Simulation summary

When HfZrSnSe$_{6}$ in P3m1 is calculated with LDA, the N(E) within ~0.2 eV of E$_{F}$ is 0.390 states/eV per atom.

When HfV5Cr2 in I4/mmm is calculated with r2SCAN, the N(E) within ~0.2 eV of E$_{F}$ is 1.550 states/eV per atom, the G$_{H}$ is 29.79 GPa, the Hill Young's modulus E$_{H}$ is 84.83 GPa, the elastic stiffness c11 is 270.2 GPa, the elastic stiffness c12 is 146.3 GPa and the elastic stiffness c13 is 142.5 GPa.

When Zr2RuGe2 in P4/mbm is calculated with MGGAC, the N(E) within ~0.2 eV of E$_{F}$ is 0.307 states/eV per atom.

We ran BEEF-vdW on Al$_{4}$Sb$_{3}$Se in Cmmm and found that its N(E) within ~0.2 eV of E$_{F}$ is 0.427 states/eV per atom.

We ran r2SCAN+rVV10 on Rh6PtCu in C2/m and found that its N(E) within ~0.2 eV of E$_{F}$ is 1.192 states/eV per atom.

We ran PBEsol on Pt$_{3}$Al in I4/mmm and found that its N(E) within ~0.2 eV of E$_{F}$ is 0.953 states/eV per atom and its ⟨v$_{F}$⟩ is 3.027 10⁵ m/s.

When SrCaN4 in C2 (at 8 GPa) is calculated with HSE06, the N(E) within ~0.2 eV of E$_{F}$ is 0.363 states/eV per atom.

We ran HSE06 on Ru$_{4}$PdGa$_{5}$ in P4/mmm and found that its N(E) within ~0.2 eV of E$_{F}$ is 0.398 states/eV per atom, its G$_{H}$ is 101.0 GPa, its Hill Young's modulus E$_{H}$ is 261.0 GPa, its elastic stiffness c11 is 348.9 GPa, its elastic stiffness c12 is 147.4 GPa and its elastic stiffness c13 is 137.2 GPa.